r2SCAN gives PdPt6Zn (P4/mmm, No. 123) a DOS at E_F with SOC of 1.03 per eV per atom.

r2SCAN gives Zr2GaSb (P21/m, No. 11) a DOS at E_F with SOC of 0.33 per eV per atom.